Simulation summary

When RbCdIrH6 (F-43m) is calculated with N12, the formation energy from the elements is 0.06 eV/atom.

When K4SiGeAs4 (I222) is calculated with AM05, the formation energy from the elements is -0.41 eV/atom.